DFT results

Ga substituting for Mg in MgCu2Zn4 in I4/mmm (1 in 4) was studied in PET-OMat-S (machine-learned potential), where its energy of substitution equals 0.69 eV.
A lead-on-palladium substitution (Pb_Pd) (site 3 of 4) in BiPd₂O₄ in No. 2 (1 out of 8) was studied in DFT-r2SCAN, where its energy of substitution equals -0.32 eV.
A barium-on-calcium substitution (Ba_Ca) in In₃Sc₂Ca in No. 123 (1 out of 4) was studied in DFT-HSE06, where its energy of substitution equals 0.30 eV.
Within DFT-r2SCAN, Mn substituting for W (next to 6 Mo and 2 W) in W5Mo7 in C2/m (1 in 15) is found to have an energy of substitution of 0.47 eV.